Calculated properties

monoclinic HfO2 in P21/c, W substitutional on Hf paired with a La substitutional on Hf, charge 0, spin 1/2, about C1 symmetry, nucleus: Hf with 7 O at 2.04 to 2.22 Å, 3.38 Å from the atom with the most spin by DD-PBE0 on HSE06 geometries → net spin on the atom (in its Voronoi cell) 0.006 electrons
4H-SiC, Os substitutional on Si, 4H polytype, charge -1, spin 1/2, on the hexagonal site of Si, about Cs symmetry, nucleus: C with 4 Si at 1.88 to 1.90 Å, 4.77 Å from the atom with the most spin, mean of 2 alike by r2SCAN on HSE06 geometries → net spin on the atom (in its Voronoi cell) 0.018 electrons